DFT results

sinoite (Si2ON2), B-for-N substitution; r2SCAN; r_min(B–Si), charge state q = +1: 1.93 Å; B off-site displacement, q = +1: 0.16 Å; r_min(B–Si), charge state q = -1: 1.84 Å; B off-site displacement, q = -1: 0.39 Å; r_min(B–Si), charge state q = -2: 1.81 Å; B off-site displacement, q = -2: 0.57 Å